Fe3AsO6 (Cm) by r2SCAN+U → enthalpy of formation -1.42 eV/atom
SnHfTe3 (R-3, No. 148) by r²SCAN → enthalpy of formation -0.59 eV/atom
SmTaON2 (Pnma) by r2SCAN+rVV10 → enthalpy of formation -2.25 eV/atom
rubidium niobate (P-1, No. 2) by r²SCAN → enthalpy of formation -2.73 eV/atom
Lu4O5 (C2/m, No. 12) by r²SCAN → enthalpy of formation -3.48 eV/atom
P3O7 (Pnma, No. 62) by r2SCAN+rVV10 → enthalpy of formation -2.11 eV/atom
Mn3Cu2Te4 (Pna2_1, No. 33) by r²SCAN → enthalpy of formation -0.36 eV/atom
MoNb2O7 (P1, No. 1) by r2SCAN+rVV10 → enthalpy of formation -2.65 eV/atom
ZnPd4Co4 (I4/mmm, No. 139) by r²SCAN → enthalpy of formation -0.06 eV/atom
CuCoO2 (R-3m) by r2SCAN+U → enthalpy of formation -1.06 eV/atom
MoCrO3 (R-3, No. 148) by r2SCAN+U → enthalpy of formation -2.15 eV/atom
ZrNb2O5 (P21/c) by r2SCAN+rVV10 → enthalpy of formation -3.05 eV/atom